Computed values

crystal & symmetry & theory & result & experiment \\
\hline
Cs$_2$CaO$_2$ & Ibam & r2SCAN & net magnetization 0.00 μ_B/atom & - \\
Cr5O12 & P622 & r2SCAN+U & net magnetization 0.35 μ_B/atom & - \\
TlPt$_2$O$_3$ & R-3m & r2SCAN+rVV10 & computed VBM–CBM gap 1.18 eV & - \\
Ta$_4$VC$_5$ & C2/m & r2SCAN+rVV10 & D$_{calc}$ 12.89 g/cm3; energy relative to competing phases 20 meV per atom; E$_{coh}$ 8.37 eV atom⁻¹; electronic DOS g(E$_F$) 0.31 per eV per atom & - \\
AuZn & P6$_3$/mmc & PBE & D$_{calc}$ 11.66 g/cm3; energy relative to competing phases 140 meV per atom; E$_{coh}$ 2.16 eV atom⁻¹; electronic DOS g(E$_F$) 0.29 per eV per atom & - \\
Yb$_3$BiN & Pm-3m & r2SCAN & D$_{calc}$ 11.05 g/cm3; E$_{coh}$ 3.85 eV atom⁻¹; electronic DOS g(E$_F$) 0.82 per eV per atom & - \\
Rb3Tl7S5 & P1 & PBEsol & D$_{calc}$ 6.68 g/cm3 & - \\
Cs$_4$Fe$_3$F$_{10}$ & Cmce & r2SCAN+U & computed E$_g$ (direct) 3.09 eV & - \\
CsVBr$_4$ & P4/mbm & r2SCAN+U+rVV10 & computed VBM–CBM gap 1.30 eV & - \\
Ni$_{12}$Si$_5$ & I4/m & r2SCAN & occupied Ni d-state mismatch relative to palladium 0.33 eV & - \\
Li$_2$AuBi & F-43m & r2SCAN+rVV10 & D$_{calc}$ 9.25 g/cm3; energy relative to competing phases 23 meV per atom; E$_{coh}$ 2.85 eV atom⁻¹; electronic DOS g(E$_F$) 0.10 per eV per atom & - \\
Rb$_2$Pb(CO$_3$)$_2$ & R-3m & r2SCAN & computed VBM–CBM gap 3.80 eV & - \\
TiTeSe & P2$_1$/m & r2SCAN+D4 & D$_{calc}$ 5.50 g/cm3; energy relative to competing phases 11 meV per atom; electronic DOS g(E$_F$) 0.25 per eV per atom & TiTeSe (CdI2 type, P-3m1): density 5.79 g/cm³ (X-ray diffraction) \\
Cr$_4$C$_2$SCl$_2$ & P6$_3$/mmc & r2SCAN+rVV10 & formation energy -0.70 eV atom⁻¹ & - \\
RbNiWCl$_6$ & Pmma & r2SCAN+U+rVV10 & D$_{calc}$ 3.50 g/cm3 & - \\
MgCoO$_2$ & P2$_1$/m & r2SCAN+U & site magnetic moment (max.) 2.61 Bohr magnetons; net magnetization 0.00 T; energy change from FM to the most stable non-FM ordering -26 meV per magnetic atom & - \\